Within DD-r2SCAN, interstitial carbon paired with phosphorus on the silicon site in 4H-SiC (ground-state structure at each charge state q) (remark: not checked against measurements) is found to have a P_min (q = 0), lowest principal value of the elastic dipole tensor Pij (P > 0 for expansion) of 1.8 eV, an intermediate eigenvalue of the elastic dipole tensor in charge state 0 (positive for lattice expansion) of 4.9 eV and an elastic dipole tensor, max. principal value (q = 0, > 0 for expansion) of 36.2 eV. tungsten substituting for zinc together with added hydrogen near the amorphous HfO2/amorphous InGaZn4O7 interface (2.7 Å from interface 1 on the amorphous InGaZn4O7 side) was studied in DFT (r2SCAN) (remark: one site in one model; includes a wider rearrangement of the stack; an unsure charge correction; its depth differs with its charge; not checked against measurements), where its energy change on passivation, atoms exchanged with H2 molecules, Fermi level at midgap of amorphous InGaZn4O7 (negative if exothermic) equals -0.94 eV. the elementary step SiH3N(C(CH3)(NCH(CH3)2))(CH(CH3)2)* → SiH2N(C(CH3)(NCH(CH3)2))(CH(CH3)2)* + H* over Cu(111) was studied in RPBE//rev-vdW-DF2 (remark: a lower, chelated state may have been missed; the reactant is unbound in this method, so this means little), where its transition-state energy relative to the adsorbed reactant equals 0.07 eV. the reaction N2H4* → NH2NH* + H* on Mo(110) precovered with 12.5 CO per nm² (1.12 nm² cell) was studied in harmonic transition-state theory on RPBE//rev-vdW-DF2 (remark: the reactant is unbound in this method, so this means little), where its log10 k_fwd (s⁻¹) at 200 °C equals 0.6, its log10 k_fwd (s⁻¹) at 300 °C equals 2.8 and its log10 k_fwd (s⁻¹) at 400 °C equals 4.4. Within hybrid DFT (HSE06), boron on the aluminum site in ordered AlSb0.5As0.5 (space group P-4m2) (ordered structure, atoms exchanged with the bulk elements) (remark: not checked against measurements) is found to have an E_form (EF at midgap) of 2.16 eV, a favoured charge state with the Fermi energy at the middle of the band gap of 0.00 e and a formation energy at the VBM for charge state 0 of 2.16 eV. La on Hf's site next to interstitial Cu in monoclinic HfO2 (space group P21/c) (charge -1, spin 1/2, about C1 symmetry, nucleus: Hf with 7 O at 2.08 to 2.25 Å and 1 Cu at 2.59 Å, 2.59 Å from the atom with the most spin) was studied in r2SCAN on HSE06 geometries (remark: this charge is never the stable one), where its Voronoi atomic spin population ρ equals 0.120 electrons. HF2⁻-induced splitting of SiF3-OSiF3 (SiO2 model cluster) at its Si–O bond under aqueous conditions (associative pathway, 3 additional explicit waters, etchant concentration 1 mol/L) was studied in ωB97M-V/SMD//B3LYP-D4 (remark: this method missed its lab check; no saddle was found, so a constrained structure stands in for it), where its Gibbs free energy of the first transition state (Si-F bond formation) relative to the separated reactants at 25 °C equals 21.1 kJ mol⁻¹. Within ωB97X-D3(BJ), the reactant complex of the gas-phase protolysis MoO(NH2)2Cl2 + NH3 → MoO(NH2)3Cl + HCl (singlet) is found to have an entropy difference ΔS vs. free reactants (298 K, 1 bar) of -138.4 J/(mol K) and a sum of Hirshfeld charges on the atoms of the first reactant of -0.22 e. The etch step (*Si)(*SiH)Si(OH)2 + H2O(g) + NH3(g) → (*Si)Si(OH)3 + *SiH2 + NH3(g) (H2O breaking the Si-Si chain bond, with NH3 as the proton's relay; once the site has reacted with 1 H2O) on Si(110) surface with each topmost Si atom bonded to one H atom (periodic slab with a lateral area of 1.25 nm²) was studied in HSE06-D3(BJ)//r2SCAN+rVV10 with a ωB97M-V cluster correction (remark: not checked against measurements), where its combined adsorption energy E_ads of both molecules in the pre-reaction complex (negative if favourable) equals -0.89 eV. Li+Ti co-substituted GaN in the zinc blende structure (cation site fractions: Li 8.33%, Ti 16.7%) (fully relaxed, single Ga36Ti8Li4N48 SQS) was studied in DFT-LDA (remark: not checked against measurements), where its a equals 4.475 Å. The removal of one surface atom as NH3(g) on AlN(0001) (0.75 ML OH and 0.25 ML H2O filling the Al top sites) + 4.0 HCl adsorbed per nm² (lateral cell area of 1.00 nm²) was studied in HSE06//r2SCAN+rVV10 (remark: not checked against measurements; a rebuilt layer, which a real surface needn't reach; an upper bound; the polar slab has an unscreened field; the starting surface has a lower form), where its removal energy at the easiest site found, with any ligands taken from the surface equals 2.18 eV. Indium on the gallium site paired with boron on the gallium site in GaN (ground-state structure at each charge state q) was studied in DFT (r2SCAN) (remark: not checked against measurements), where its P_min (q = 0), lowest principal value of the elastic dipole tensor Pij (P > 0 for expansion) equals -8.0 eV, its intermediate eigenvalue of the elastic dipole tensor in charge state 0 (positive for lattice expansion) equals -7.4 eV and its elastic dipole tensor, max. principal value (q = 0, > 0 for expansion) equals -6.2 eV. Within DFT (PBEsol), the 8-formula-unit SrTiO3 perovskite supercell with 2 Pb substituted for Sr (one quasi-random structure, cell and atomic positions fully optimized) (remark: not checked against measurements) is found to have a formation energy relative to 0.75 perovskite SrTiO3 + 0.25 perovskite PbTiO3 of 14.0 meV per formula unit. N dopant on the O site at the 180° (010) domain wall in orthorhombic Pca2_1 ZrO2 (tetragonal order parameter of equal sign on both sides, polar layers in registry, charge q = -1, defect at (0.25, 0.75, 0.25) referred to the nonpolar parent cell, O site (CN 3), 54 Å² of wall per defect, wall moves by O shifting within its tetrahedral cation cage) was studied in HSE06 on r2SCAN+rVV10 geometries (remark: not checked against measurements), where its domain-wall motion barrier without the defect, for the same wall area equals 0.041 eV. The band of the symmetric C-H stretch of CH3 bonded to C (6 modes per cell) at the reacting site after the step N-H* + Mo(NtBu)2(NMe2)2 → N-Mo(NtBu)2(NMe2)* + HNMe2 on β-Si3N4(0001) covered with NH2 (6.0 nm⁻²) and NH (6.0 nm⁻²) (lateral cell size 1.5 nm²) was studied in r2SCAN+rVV10 (remark: the product may have lower forms), where its average length of the bonds undergoing the stretching vibration equals 1.094 Å and its Cartesian spring constant between the bonded atoms along the internuclear axis equals 29.7 eV/Å². An O atom (neighbours Ga at 1.84 Å (which has 4 O), Zn at 1.94 Å (4 O), In at 2.13 Å (5 O); 2.44 Å from the defect) at an O vacancy with one H 2.4 Å away (charge -1; as H on metal; the missing O was bonded to 2 In, 1 Ga and 1 Zn; the metals nearest to the vacant site are In at 1.5 Å, In at 1.8 Å, Zn at 2.6 Å, Ga at 2.9 Å and Zn at 3.7 Å) in amorphous mixed oxide of indium, gallium and zinc in the atomic proportions 5:1:3 was studied in DFT (r2SCAN) (remark: not checked against measurements; a learned potential made the glass; it may ionize in a larger cell; metals trap two of the electrons, and in HSE06 such forms are almost never as stable as charge +1; without the cell's charged background, about 0.2 eV higher per unit of positive charge; with the core hole its sign may differ), where its initial-state O 1s binding energy relative to the average for oxygen in the defect-free film equals -0.47 eV and its change in the atom's initial-state O 1s binding energy on introducing the defect equals -0.89 eV. Within HSE06 on r2SCAN geometries, an O atom (bonded to 1 In and 2 Ga; 3.37 Å from the defect) at an O vacancy holding one H (charge -1; as H on metal; the missing O was bonded to 2 In and 1 Ga; nearest metals Ga at 1.9 Å, In at 2.3 Å, In at 2.5 Å, In at 3.6 Å and Ga at 3.7 Å) in amorphous In-Ga-O with In:Ga = 1:1 (remark: such values missed their lab check; a learned potential made the glass; it may ionize in a larger cell; metals trap two of the electrons, and in HSE06 such forms are almost never as stable as charge +1) is found to have a NQCC C_Q for ¹⁷O of 5.33 MHz. germanium dangling bond with two Ge neighbors and one O neighbor, near the interface between Ge(001) and HfO2 (0.4 Å into the Ge from interface 2, the lower (001) face of Ge against HfO2, total charge 0, reaction: Ge-H + HF → Ge-F + H2) was studied in HISS (remark: one path at one site in one model; an end point may not be fully relaxed; may include a change elsewhere in the stack; not checked against measurements), where its E(separated products) − E(separated reactants) equals 0.11 eV. the metathesis reaction ScH2Cl + SiH4 → ScH3 + SiH3Cl in the gas phase was studied in CCSD(T)//ωB97X-D3(BJ) (remark: not checked against measurements), where its ΔH of reaction at 298 K equals 150.9 kJ mol⁻¹. A magnesium vacancy paired with fluorine on the oxygen site in MgO (charge +2, spin 3/2, about C2v symmetry, nucleus: O with 6 Mg at 2.04 to 2.14 Å, 2.95 Å from the atom with the most spin, mean of 2 alike) was studied in hybrid DFT (HSE06) (remark: HSE06, which gave the structure, may spread the hole too far), where its p-projected spin magnetization within the atom's PAW sphere equals 0.026 electrons. Within optB88-vdW//rev-vdW-DF2, a cyclopentadienyl (Cp) adlayer on Ir(100) (simulation cell of 1.19 nm² in the surface plane) (remark: not checked against measurements) is found to have an adsorbate formation energy averaged over the layer, 0.8 nm⁻², with chemical potentials set by CH4(g) and H2(g) of 3.01 eV, an adsorbate formation energy averaged over the layer, 1.7 nm⁻², with chemical potentials set by CH4(g) and H2(g) of 3.06 eV, an adsorbate formation energy averaged over the layer, 2.5 nm⁻², with chemical potentials set by CH4(g) and H2(g) of 3.19 eV and an adsorbate formation energy averaged over the layer, 3.4 nm⁻², with chemical potentials set by CH4(g) and H2(g) of 3.26 eV. Within r2SCAN+rVV10, the band of the bend of CH bonded to two C (mixed with the bend of CH bonded to two C and Ru; one mode per cell) at the reacting site before the step C5H5* + H* → CpH (earlier: CpH dissociates at a bond to H) on clean Ru(0001) surface (lateral cell size 1.0 nm²) (remark: not checked against measurements) is found to have an IR intensity per cell from the dynamic dipole normal to the surface of 0.3 km/mol. Within DFT (r2SCAN), atomic silicon adsorbed on the Si-terminated (130) surface of ZrSi2 in the C49 structure (ideal surface with the energetically preferred termination) (remark: not checked against measurements; this ideal face wouldn't be stable in equilibrium) is found to have an effective formation energy (stoichiometric bulk reference, 300 °C) of -0.46 eV. Within r2SCAN+rVV10//rev-vdW-DF2, the reaction Me-amd* + O* → CH3NC(CH3)NCH2* + OH* on Co(0001) (Me-amd: N,N'-dimethylacetamidinate) (remark: the same calculation in rev-vdW-DF2 missed its lab check) is found to have an activation barrier with respect to the separately adsorbed reactants of 1.23 eV. interstitial H in amorphous In2O3 (in cells of 150 atoms) (150-atom sample no. 1) was studied in HISS (remark: a learned potential made the glass; not checked against measurements), where its Ec − E(+1/-1) between the ground-state sites of the two charge states (q = -1: hydride only) equals -1.11 eV and its energy separation EC − ET for the +1/-1 transition between the lowest-energy sites of the two charge states equals -0.52 eV. An oxygen vacancy paired with scandium on the hafnium site in ordered Hf0.5Zr0.5O2 (space group Pc) (polar orthorhombic phase, Hf and Zr in alternate (001) planes, charge +2, spin 1/2, on the O site with 2 Hf and 1 Zr at a mean 2.11 Å, about C1 symmetry, nucleus: Hf with 7 O at 2.06 to 2.26 Å, 3.16 Å from the atom with the most spin) was studied in r2SCAN on HSE06 geometries, where its Voronoi atomic spin population ρ equals -0.004 electrons. Ga solute at the Σ3 (112)[1-10] STGB in fcc Al (lowest-energy site, one solute atom per 0.78 nm²) was studied in DFT (r2SCAN), where its distance from the Ga solute to the nearest Al atom equals 2.70 Å, its Bader charge of the Ga solute equals -0.93 e and its Voronoi volume of the Ga solute equals 17.4 Å^3. The etch step (*Ge)(*Si)GeH2 + H(g) → (*Si)GeH3 + *Ge• (H• breaking the Ge-Ge back bond; once the site has reacted with 1 H2) on Si0.5Ge0.5(100)-(2×1):H (one H per dimer atom) (at a site with one Ge that starts bonded to H at 1.53, H at 1.54, Si at 2.39 and Ge at 2.43 Å, whose 2.43 Å bond breaks, 1.22 nm² cell) was studied in r2SCAN+rVV10 (remark: one random arrangement of the alloy), where its change Δp in the outward component of the cell's electric dipole moment from the starting surface to the final state with products adsorbed equals -0.03 e Å. CH3OH adsorbed on Si-terminated HfSi(210) (axes b < c < a) was studied in RPBE//rev-vdW-DF2 (remark: the same calculation in rev-vdW-DF2 missed its lab check), where its adsorption energy E_ads (negative = bound) equals -0.61 eV and its formation energy referenced to gas-phase CH4, H2O and H2 equals 0.67 eV. Within RPBE//r2SCAN+rVV10, the etch step *ZnBr + *O + HBr(g) → *ZnBr-Br + *O-H, where Br is shared with Zn (HBr splitting its H-Br bond; once the site has reacted with 1 HBr) on bare (10-10) surface of wurtzite ZnO (periodic slab with a lateral area of 1.34 nm²) (remark: not checked against measurements) is found to have an energy of the product state with respect to the non-interacting reactants of -1.59 eV. Within hybrid DFT (HSE06), molybdenum in an interstitial position in ferroelectric LiNbO3 (space group R3c) (using elemental reference phases for the atomic chemical potentials) (remark: a lower state may be missing; the guest may have taken a host atom's site; a hybrid suits this metal reservoir poorly; not checked against measurements) is found to have a formation energy at the VBM for charge state +2 of -5.31 eV. An O atom (neighbours Ga at 1.83 Å (which has 4 O), In at 2.07 Å (6 O), In at 2.21 Å (6 O)) in amorphous mixed oxide of indium, gallium and zinc in the atomic proportions 2:3:1 (pristine, quenched model 3, 1 eV broadening, energies calibrated against the measured ZnO peak) was studied in r2SCAN with half a core hole (remark: such values missed their lab check; a learned potential made the glass), where its E_onset (O K-edge, σ = 0.25 Mb) equals 531.66 eV, its center of gravity of the O K-edge absorption from 528 to 548 eV equals 538.93 eV, its X-ray absorption peak energy Ep (O K edge, 1st of 3 peaks) equals 533.3 eV, its photon energy of O K-edge absorption peak 2 of 3 equals 538.7 eV and its energy position of peak 3 of 3 in the O K-edge absorption spectrum equals 546.6 eV.